| crystal | symmetry | theory | result | observed |
|---|---|---|---|---|
| potassium hexabromoiridate (K2IrBr6) | No. 12 | r2SCAN+rVV10 | states at Fermi level with spin-orbit coupling 0.11 per eV per atom | - |
| Rb2IrBr2Cl4 | I4/mmm | r2SCAN+rVV10 | states at Fermi level with spin-orbit coupling 0.07 per eV per atom | - |
| CsInBiH | No. 156 | r2SCAN+rVV10 | states at Fermi level with spin-orbit coupling 0.008 per eV per atom | - |
| ZrFeRuSn | No. 216 | r2SCAN meta-GGA | states at Fermi level with spin-orbit coupling 0.49 per eV per atom | - |
| Nb2Mn3Ir | No. 5 | r2SCAN meta-GGA | states at Fermi level with spin-orbit coupling 0.91 per eV per atom; cohesive energy with spin-orbit coupling 5.07 eV/atom | - |
| Ba2IrO6 | P63mc | r2SCAN meta-GGA | states at Fermi level with spin-orbit coupling 0.47 per eV per atom | - |
| tungsten(IV) oxide (WO2) | No. 109 | r2SCAN meta-GGA | states at Fermi level with spin-orbit coupling 0.14 per eV per atom; cohesive energy with spin-orbit coupling 6.48 eV/atom | WO2 (P21/c): cohesive energy = 6.63 eV per atom (atomization enthalpy at 298 K, from measured heats, thermochemical cycle) |
| Ca5Al2Sn | No. 140 | r2SCAN meta-GGA | states at Fermi level with spin-orbit coupling 0.34 per eV per atom | - |
| SrAu3Bi3 | No. 176 | r2SCAN+rVV10 | states at Fermi level with spin-orbit coupling 0.28 per eV per atom | - |
| Rb2IrBr5Cl | No. 107 | r2SCAN+rVV10 | states at Fermi level with spin-orbit coupling 0.07 per eV per atom | - |
| Ti5AuZn4 | No. 47 | r2SCAN meta-GGA | states at Fermi level with spin-orbit coupling 0.51 per eV per atom | - |
| Bi2MnTeO8 | No. 12 | r2SCAN+U | states at Fermi level with spin-orbit coupling 0.13 per eV per atom | - |
| 6H-perovskite Ba3MgIr2O9 | - | r2SCAN meta-GGA | states at Fermi level with spin-orbit coupling 0.33 per eV per atom | - |
| K2IrBr2Cl4 | I4/mmm | r2SCAN+rVV10 | states at Fermi level with spin-orbit coupling 0.09 per eV per atom | - |
| In2BiSb | No. 122 | r2SCAN+rVV10 | states at Fermi level with spin-orbit coupling 0.011 per eV per atom | - |
| La6BiAs4 | No. 63 | r2SCAN+rVV10 | states at Fermi level with spin-orbit coupling 0.42 per eV per atom | - |
| CoFeTe4 | No. 14 | r2SCAN meta-GGA | states at Fermi level with spin-orbit coupling 0.27 per eV per atom | - |
| NaPtIrO6 | P-31c | r2SCAN meta-GGA | states at Fermi level with spin-orbit coupling 0.50 per eV per atom | - |
| Ba6AgBi2I3 | C2/m | r2SCAN+rVV10 | states at Fermi level with spin-orbit coupling 0.35 per eV per atom | - |
| NaInPb | P4/nmm | r2SCAN meta-GGA | states at Fermi level with spin-orbit coupling 0.10 per eV per atom | - |
| Ba4CmIr3O12 | No. 12 | r2SCAN meta-GGA | states at Fermi level with spin-orbit coupling 0.18 per eV per atom | - |
| Sr2BiIrO6 | No. 14 | r2SCAN meta-GGA | states at Fermi level with spin-orbit coupling 0.18 per eV per atom | - |
| Ba8SbP4 | C2/m | r2SCAN+rVV10 | states at Fermi level with spin-orbit coupling 0.17 per eV per atom | - |
| UNiSi | No. 62 | r2SCAN meta-GGA | states at Fermi level with spin-orbit coupling 0.71 per eV per atom | - |